| compound | system | method | remark | relaxation energy (charge 0, from the geometry of charge -1) [eV] | relaxation energy (charge -1, from the geometry of charge 0) [eV] |
|---|---|---|---|---|---|
| Ge | Al at a substitutional site neighboring S at a substitutional site, net spin moment: 1 μB for charge 0, 0 μB for charge -1 | DFT (r2SCAN) | it has rearranged away from the named sites; one charge would lose its carrier to a band; depends on the cell's size; from an extrapolated curve; such values missed their lab check | 0.56 | 0.00 |